| formula | space group | system | method | remark | formation energy [eV] |
|---|---|---|---|---|---|
| CdBe₄SSe₄ | Imm2, No. 44 | neutral point defect Va_Be (next to 4 Se), 30-atom cell, from the pure elements | PBE+D3(BJ) | doubtful: it includes the strain energy of another functional's geometry | 3.49 |